Computed values

When YSc5N4 (C2/m, no. 12) is calculated with DFT-PBEsol, the density of states within about 0.4 eV of the Fermi level is 0.364 states/eV per atom, the shear modulus (Hill average) is 76.01 GPa, the Young's modulus (Hill average) is 189.2 GPa, the highest zone-centre vibration of the computed cell is 562.0 cm⁻¹, the energy of mixing from Sc3N2 and Y3N2 in the P-3m1 structure is 33.70 meV/atom and the Poisson's ratio (Hill average) is 0.244. We ran PET-OMat-S (machine-learned potential) on AuCuGaAl (Cmme, no. 67) and found that its lowest optical phonon at the zone centre (negative if imaginary) is 41.16 cm⁻¹.